Calculated properties

PBEsol gives MgPO3 in R-3 an elastic tensor component C13 of 104.9 GPa, an elastic tensor component C33 of 311.2 GPa, an elastic tensor component C44 of 82.84 GPa, a ν_VRH of 0.293, a longitudinal acoustic velocity (polycrystalline average) of 9.153 km s⁻¹ and a speed of sound (shear waves, polycrystal) of 4.951 km s⁻¹.

LDA predicts that Ca4AsSbO in I4mm has an elastic tensor component C13 of 31.95 GPa, an elastic tensor component C33 of 90.26 GPa, an elastic tensor component C44 of 35.24 GPa, a ν_VRH of 0.226, a longitudinal acoustic velocity (polycrystalline average) of 5.359 km s⁻¹ and a speed of sound (shear waves, polycrystal) of 3.191 km s⁻¹.

HSE06+D3(BJ) gives Zr2PtS3Se3 in P3m1 an elastic tensor component C13 of 18.63 GPa, an elastic tensor component C33 of 55.54 GPa, an elastic tensor component C44 of 22.70 GPa and a ν_VRH of 0.213.

HSE06 gives ZrIr2Ni in P4/mmm an elastic tensor component C13 of 196.3 GPa, an elastic tensor component C33 of 389.3 GPa, an elastic tensor component C44 of 164.9 GPa, a ν_VRH of 0.271, a longitudinal acoustic velocity (polycrystalline average) of 5.391 km s⁻¹ and a speed of sound (shear waves, polycrystal) of 3.019 km s⁻¹.

PBEsol gives Li2InAlSe4 in I-4 an elastic tensor component C13 of 31.99 GPa, an elastic tensor component C33 of 49.85 GPa, an elastic tensor component C44 of 22.88 GPa, a ν_VRH of 0.317, a longitudinal acoustic velocity (polycrystalline average) of 3.734 km s⁻¹ and a speed of sound (shear waves, polycrystal) of 1.933 km s⁻¹.

PBEsol gives MgCdGe2P4 in I-4 an elastic tensor component C13 of 57.61 GPa, an elastic tensor component C33 of 89.58 GPa, an elastic tensor component C44 of 45.99 GPa, a ν_VRH of 0.297, a longitudinal acoustic velocity (polycrystalline average) of 5.501 km s⁻¹ and a speed of sound (shear waves, polycrystal) of 2.957 km s⁻¹.

PBEsol predicts that BeZn3SeTe3 in R3m has an elastic tensor component C13 of 32.15 GPa, an elastic tensor component C33 of 108.5 GPa, an elastic tensor component C44 of 23.58 GPa, a ν_VRH of 0.297, a longitudinal acoustic velocity (polycrystalline average) of 4.018 km s⁻¹ and a speed of sound (shear waves, polycrystal) of 2.157 km s⁻¹.

PBEsol predicts that RhSn in P63/mmc has an elastic tensor component C13 of 117.7 GPa, an elastic tensor component C33 of 256.0 GPa, an elastic tensor component C44 of 101.5 GPa and a ν_VRH of 0.363.